Compound, System, Method, Shortest silver-nickel distance [Å], Shortest silver-aluminum distance [Å], Bader partial charge on the Ag solute [e], Additional expansion perpendicular to the boundary plane vs. the clean boundary [Å]
Ag substituting for Ni at the Σ3 (111)[1-10] symmetric tilt grain boundary in CsCl-type NiAl, 7.04 solute atoms per nm², r2SCAN meta-GGA, 2.55, 2.59, -1.35, 0.57